Calculated properties

formula	symmetry	case	theory	remark	net magnetic moment μ [μB per atom]
Co3Pt4Cu5	P3m1	-	TM	-	0.48
cubic NpCo₂	Fd3̄m	-	PBEsol	doubtful: the run may have ended in a false, metastable or unconverged electronic or spin state	0.00
tetragonal CrPt₁₂Zn₃	P4/mmm	(001) in-plane biaxial strain of -1.5%, no out-of-plane cell relaxation	r²SCAN	-	0.16
MoAu5	P2/m	+0.8% biaxial strain in the (001) plane	HISS	-	0.00
trigonal K₂BaMnV₂O₈	P3̄m1	-	r²SCAN	-	0.36
CoIrAl	F-43m	spins up-up-down	PBEsol+SOC	-	0.24
wolframite-type MnMoO4	P2/c	-0.75% biaxial strain in the (001) plane	LC-ωPBE	-	0.83
tetragonal Sr₂Rh₄NiP₃	P4̄m2	-	r²SCAN	-	0.08
tetragonal Cs₂MnBr₄	I4/mmm	-	PBEsol	not the ground state	0.71
hexagonal Co₄PdCu	P6̄	-0.8% [112̄0] uniaxial strain	PBEsol+SOC	-	1.17
trigonal CrRhGa	P3m1	-	PBEsol	doubtful	0.06
Zn2SbMn3O8	R-3m	-	PBEsol+SOC	not the ground state	0.99
tetragonal CrTa₂CN₂	I4/mmm	-	r²SCAN	-	0.41
orthorhombic Rb₂MnBr₄	Fmmm	+2% [001] uniaxial strain, lateral dimensions fixed	HSE06	-	0.00
trigonal HfMn₃Zn₈	P3m1	-	r²SCAN	-	0.83
tetragonal IrCoPb₂	P4/mmm	-	r²SCAN	-	0.50
LaVO3	Imma	-	HSE06	-	0.00
trigonal SrFeCr₂O₈	P3̄m1	-	PBEsol	-	0.33
NpOs2Si2	I4/mmm	-	HSE06	-	0.76
orthorhombic Gd₃RuO₇	Cmcm	-	PBEsol	-	2.18
tetragonal Mn₄Ni₅	I4/mmm	-	PBEsol	not the ground state	1.59
cubic TaCo₂	Fd3̄m	-1.5% [111] uniaxial strain	r²SCAN	-	0.99
rhombohedral IrCo₂NiGa₄	R3̄m	-	PBEsol	-	0.17
orthorhombic MnSn₂TaO₈	Immm	-	r²SCAN	-	0.33